formula  symmetry  system  method  remark  result
ordered CaMg₀.₅Zn₀.₅Bi₂  C2  -  r²SCAN  -  lattice parameter along the a axis 6.362 angstrom; unit-cell edge length b 6.362 angstrom; c 11.82 angstrom
ordered Mg₀.₄Zn₀.₆S₀.₈Se₀.₂  Imm2  (100) facet, 7.8 Å film  r²SCAN  -  conduction band minimum below the vacuum level 3.2 eV
lanthanum palladium silicide La₂PdSi₃  Fmmm  neutral point defect V(La) (next to 4 Pd and 8 Si), 24-atom cell, from the pure elements  SevenNet-0 (machine-learned potential)  -  formation energy 3.2 eV
intermetallic Sc₅Co₄Cu  P4/mmm  (101) facet, 12.0 Å film  r2SCAN+rVV10  -  density of states within about 0.2 eV of the Fermi energy 0.626 states/eV per atom
Ti₃NbC₂N₂  Cmmm  neutral point defect N(C), 32-atom cell, from the pure elements  HSE06  doubtful: it includes the strain energy of another functional's geometry  formation energy -1.2 eV
intermetallic Nb₃Co  Pm3̄n  point defect Rh(Co), 1 in 8  HSE06  -  density of states within about 0.4 eV of the Fermi energy 0.577 states/eV per atom
SrIrBN  P4/nmm  (100) facet, 9.4 Å film  r²SCAN  -  work function φ 3.7 eV
calcium lead telluride Ca₄PbTe₅  I4/mmm  (110) facet, 9.5 Å film  HSE06  -  calculated bandgap 1.7 eV
scandium molybdenum silicide Sc₂MoSi₂  P4/mbm  (100) facet, 10.0 Å film  r2SCAN+SOC  -  work function φ 3.7 eV
MoRu6Al5  Immm  (001) surface, 12.7 Å film  vdW-DF3-opt2  doubtful: it includes the strain energy of another functional's geometry  surface formation energy 2.5 J m-2
intermetallic PtAuAg₂  Pmm2  (110) facet, 9.2 Å film  r²SCAN  doubtful: the k-mesh, or the interpolation on it, may be too coarse  work function φ 4.9 eV
GeS₂  I4̄2d  point defect I(S), 1 in 20  LDA  -  total magnetization of the cell 1 μ_B; maximum local spin moment 0.301 μ_B